Computed values

Task: estimate the hybrid DFT (HSE06) result for PdAu2Zn (I-4m2).
Answer: electronic density of states near the Fermi level (within about 0.2 eV) 0.203 states/eV per atom and average Fermi velocity 13.23 10⁵ m/s

Task: estimate the DFT (r2SCAN) result for tetragonal Ru3Mo2 (I4/mmm) (lattice parameters set to V2Ru3 values).
Answer: electronic density of states near the Fermi level (within about 0.2 eV) 1.075 states/eV per atom, free-carrier plasma energy averaged over all directions 4.579 eV, Drude plasma frequency for light polarized in the basal plane 5.096 eV, c-axis Drude plasma frequency 3.312 eV, product of resistivity and electron mean free path, averaged over directions 8.404 10⁻¹⁶ Ω m² and in-plane ρ0 × λ (⊥ c) 6.865 10⁻¹⁶ Ω m²

Q: What does r²SCAN+rVV10 give for cubic InIr4Y (F-43m) (lattice parameters set to YNi4In values)?
A: The electronic density of states near the Fermi level (within about 0.2 eV) is 0.689 states/eV per atom.

Q: What does hybrid DFT (HSE06) give for tetragonal AlYSi (P4/nmm)?
A: The electronic density of states near the Fermi level (within about 0.2 eV) is 0.413 states/eV per atom.

Q: What does DFT (r2SCAN) give for WPt2 (Immm)?
A: The electronic density of states near the Fermi level (within about 0.2 eV) is 0.535 states/eV per atom and the average Fermi velocity is 5.834 10⁵ m/s.

Q: What does rev-vdW-DF2 give for AuTeH (P-1)?
A: The electronic density of states near the Fermi level (within about 0.2 eV) is 0.105 states/eV per atom.

Q: What does AM05 give for monoclinic HfMn2GeN4 (Cm) (remark: not the ground state)?
A: The electronic density of states near the Fermi level (within about 0.2 eV) is 0.158 states/eV per atom, the spin polarization near the Fermi level is 94.48 % and the max. atomic spin moment ms is 4.240 μ_B.

Q: What does HISS give for orthorhombic NiV5 (Cmmm)?
A: The electronic density of states near the Fermi level (within about 0.2 eV) is 0.747 states/eV per atom.